{"compound": "4H-SiC", "space_group": "#186", "system": "W at an interstitial site (W_i), total magnetic moment 0 μB for q = +4 and 1 μB for q = +3", "method": "DD-r2SCAN", "remark": "an unsure charge correction", "mass-weighted atomic displacement between the relaxed +4 and +3 charge states [amu^½ Å]": 2.45, "ΔR_max between charge states +4 and +3 [angstrom]": 0.16}
{"compound": "Ti_Rh defect 4.3 Å beneath the Al/Rh-terminated (110) surface of RhAl", "method": "rev-vdW-DF2", "height of the titanium atom over the uppermost atoms of the pristine surface [angstrom]": -4.23, "Ti offset from the lattice site [angstrom]": 0.10, "d_min(Ti–Al) [angstrom]": 2.67, "d_min(Ti–Rh) [angstrom]": 2.82, "Ti Bader charge [e]": 0.99, "maximum relaxation distance of any host atom [angstrom]": 0.16}
{"compound": "a-HfO2 with an OH site density of 6.7 sites/nm²", "system": "reaction [I]* + HfCp(NMe2)3 → NMe2* + [I]Hf(C5H5)(NMe2)2 (HfCp(NMe2)3 = (cyclopentadienyl)tris(dimethylamido)hafnium) at a full inhibitor layer of iodoethane (bound by EtI → C2H5* + I*; 1.7 per nm²), supercell area of 1.19 nm²", "method": "HSE06-D3(BJ)//r2SCAN+rVV10", "remark": "not checked against measurements; from a constrained structure, not a true saddle; one patch of a glass that a learned potential made", "ΔE‡ relative to the separated reactants [eV]": 0.09, "activation energy Ea referenced to the adsorbed state [eV]": 1.26}
{"compound": "pristine Cu(100)", "system": "ordered monolayer of the phosphonic acid C6H7O3P (R-PO(OH)2 → RPO3H* + ½ H2, R = phenyl)", "method": "BEEF-vdW on rev-vdW-DF2 geometries", "remark": "not checked against measurements; a small difference, which magnifies errors", "incremental reaction energy per added molecule (3.94 → 4.51 nm⁻², negative if exothermic) [eV]": -0.5}
{"compound": "Ge(OH)3⁺ + F + 2e⁻ channel in electron ionization of gaseous GeF(OH)3", "method": "r2SCAN-D4//ωB97X-D3(BJ)", "remark": "not checked against measurements", "thermodynamic energy threshold E_thr at 0 K [eV]": 13.14}
{"compound": "bare W(110) surface", "system": "reaction [S]* + MoCl5 → Cl* + [S]MoCl4* at a full inhibitor layer of benzenethiol (bound by PhSH → C6H5* + S* + ½ H2; 2.0 per nm²), supercell area of 1.48 nm²", "method": "optB88-vdW//r2SCAN+rVV10", "remark": "not checked against measurements", "E(adsorbed products) − E(separated reactants) [eV]": -2.03, "reaction energy from the separated reactants to the separated products [eV]": 0.96}
{"compound": "D019 MoRh3", "space_group": "P63/mmc", "method": "TASK", "remark": "not checked against measurements", "(ρ₀λ)_a, constant mean free path [×10⁻¹⁶ Ω m²]": 9.63, "ρ₀λ product along c (constant mean free path approximation) [×10⁻¹⁶ Ω m²]": 7.61, "(ρ₀λ)_avg, average over transport directions, constant mean free path [×10⁻¹⁶ Ω m²]": 8.85}
{"compound": "MoSi2(110)/wz-AlN(0001)/MoSi2(110) stack in short circuit", "system": "8 cation planes thick, tetragonal MoSi2 strained to fit the film, abrupt single-domain model, polarized from bottom to top, with one N moved from the film's outermost layer into the electrode at the bottom interface, one per 75 Å², neutral cell, planes counted from the interface that the polarization points away from", "method": "r2SCAN+rVV10", "remark": "not checked against measurements; an electrode reconstructed", "out-of-plane polar off-centering of cations relative to anions in cation plane 7 [angstrom]": 0.59, "out-of-plane polar off-centering of cations relative to anions in cation plane 8 [angstrom]": 0.62}
{"compound": "beta-Si3N4", "space_group": "#176", "system": "Mn-for-Si substitution (Mn_Si), charge -2, spin 5/2, about Cs symmetry, nucleus: Si with 4 N at 1.65 to 1.76 Å, 3.13 Å from the atom with the most spin, mean of 2 alike", "method": "DD-PBE0 on HSE06 geometries", "Voronoi spin population of the atom [electrons]": 0.014}
{"compound": "Si(100)-(2×1), with one Cl on each dimer atom", "system": "C atom (in CF2; bonded to 2 F, and to 2 Si of the surface) of reacted CF2 (inserted into a surface Si-Si bond), coverage 0.85 per nm²", "method": "r2SCAN+rVV10", "remark": "other products may be lower", "length of the C–F bond [angstrom]": 1.39, "C–Si bond length to the surface [angstrom]": 1.92, "height above the topmost non-hydrogen atom of the adsorbate-free surface [angstrom]": -1.0}
{"compound": "bcc Mg", "method": "r2SCAN", "remark": "not checked against measurements; the phonons aren't converged; the lattice has imaginary phonons at 295 K in one or more functionals", "product of bulk resistivity and electron mean free path, ρ₀λ, for constant mean free path [×10⁻¹⁶ Ω m²]": 9.09}
{"compound": "2H-WSe2", "space_group": "#194", "system": "P-for-W substitution (P_W)", "method": "G₀W₀@r2SCAN + r2SCAN+rVV10 relaxation energies", "remark": "a less sure level; not converged with the cell's size; not checked against measurements", "transition level ε(0/-) measured from the VBM [eV]": 0.56}
{"compound": "CH3NCH2 adsorbed on Al-terminated Al3Ti(110)", "method": "RPBE//rev-vdW-DF2", "remark": "the same calculation in rev-vdW-DF2 missed its lab check", "chemisorption or physisorption energy (negative if bound) [eV]": -0.39, "reaction energy to form it from the gases CH4, NH3 and H2 [eV]": 2.93}
{"compound": "fluorinated β-Ga2O3(010) with 11.6×10¹⁴ F/cm²", "system": "ligand transfer F* + HCOOH → HCOO* + HF, which hands HCOO to a top Ga atom (originally bonded to 3 F and 2 O), cell area 1.37 nm²", "method": "ωB97M-V//r2SCAN+rVV10", "remark": "not checked against measurements; the surface is metastable, as it has a lower form", "adsorption energy before reaction (negative if bound) [eV]": -1.64, "reaction energy from the separated reactants to the adsorbed products, before desorption [eV]": -1.52, "reaction energy from the separated reactants to the separated products, in the surface's lowest form found [eV]": -1.07}
{"compound": "GaN (wurtzite), Zn content 33.3% and Ta content 16.7% of cation sites", "system": "0 GPa, Ga24Zn16Ta8N48 quasirandom supercell, single configuration, one polar domain", "method": "r2SCAN", "remark": "not checked against measurements", "piezoelectric constant e33 [C m⁻²]": 1.24, "piezoelectric constant e31 [C m⁻²]": -0.38, "piezoelectric constant e15 [C m⁻²]": -0.15, "e31,f [C m⁻²]": -0.88}
{"compound": "reactant complex of the gas-phase oxidative addition CoCp(CO) + SiH2Cl2 → CoH(SiHCl2)Cp(CO)", "system": "triplet state", "method": "PW6B95-D3(BJ)//ωB97X-D3(BJ)", "remark": "not checked against measurements", "relative enthalpy ΔH at 298 K (isolated reactants taken as zero) [kJ/mol]": -15.2}